When a Zn atom (bonded to 4 O at 1.95 to 2.08 Å) in low-density a-InGaZnO4 model with ρ = 5.24 g·cm⁻³ (melt-quench model no. 1, without defects) is calculated with HSE06 on r2SCAN geometries (remark: such values missed their lab check; a learned potential made the glass), the C_Q(⁶⁷Zn) is -20.4 MHz.